First-principles data

Formula & Symmetry & Method & ΔH_f [eV per atom] & lab value \\
\hline
C13H13F2IN2 & P-1, No. 2 & r2SCAN+rVV10 & -0.15 & - \\
K3Ag2PuBr9 & C2/m & r2SCAN+U & -1.44 & - \\
Hf6Si2B & P-62m, No. 189 & r2SCAN & -0.65 & - \\
Tl3SmSb2Se6 & C2/m, No. 12 & r2SCAN+rVV10 & -0.79 & - \\
Ag2PbMgCl6 & R3, No. 146 & r2SCAN+rVV10 & -1.33 & - \\
Ba2NiAuN & P4/mmm & r2SCAN & -0.64 & - \\
MnFePt2 & P4/mmm, No. 123 & r2SCAN & -0.54 & - \\
molybdenum tetrabromide & Cmc2_1, No. 36 & r2SCAN+U+rVV10 & -0.61 & MoBr4 (phase not stated): formation enthalpy = -321 kJ/mol \\
Ta6WFe & I4/mmm & r2SCAN & -0.01 & - \\
Cu2SnP2 & P-3m1, No. 164 & r2SCAN & -0.01 & - \\
AgMgTe2 & Amm2 & r2SCAN+rVV10 & -0.45 & - \\
La4Mg3Fe2 & P2/m, No. 10 & r2SCAN & 0.04 & - \\
Mg3Pt3Al2 & P6_3/mcm, No. 193 & r2SCAN & -0.85 & - \\
ZrCo2Ga5 & I4/mmm & r2SCAN & -0.35 & - \\
YbCu2Mo3O12 & P2_1/m, No. 11 & r2SCAN+U & -1.97 & - \\
CsMg4SbAs2 & P4/mmm & r2SCAN+rVV10 & -0.74 & - \\
LaYAg2Sn2 & P3m1, No. 156 & r2SCAN & -0.69 & - \\
Ba2Mg4AlGe3 & P-4m2 & r2SCAN & -0.44 & - \\
C12H14O2S & P2_1, No. 4 & r2SCAN+rVV10 & -0.15 & - \\
BaCd2S3 & Cmc2_1, No. 36 & r2SCAN+rVV10 & -1.26 & - \\
Ag8GaAl4 & Amm2, No. 38 & r2SCAN & -0.03 & - \\
Y2Pd5Cu5 & Pmmm & r2SCAN & -0.50 & - \\
Y2Fe3Ir & P6_3/mmc, No. 194 & r2SCAN & -0.28 & - \\
Ba3PrInS6 & R-3c & r2SCAN+rVV10 & -2.13 & - \\
La2Au3ZnAl4 & P-4m2, No. 115 & r2SCAN & -0.77 & - \\
ordered Ta0.5Nb1.5S3 & P6_322, No. 182 & r2SCAN & -1.28 & - \\
CrGa2Al8 & C2/m & r2SCAN & -0.01 & - \\
LaMg2InGa & I4mm, No. 107 & r2SCAN & -0.49 & - \\
Zr2Ta & C2/m, No. 12 & r2SCAN & 0.10 & - \\
Sc2RhGa & P4/mmm, No. 123 & r2SCAN & -0.83 & - \\
C16H12N2 & P2_1/c, No. 14 & r2SCAN+rVV10 & 0.05 & - \\
CsCuBrF2 & Cmcm & r2SCAN & -1.89 & - \\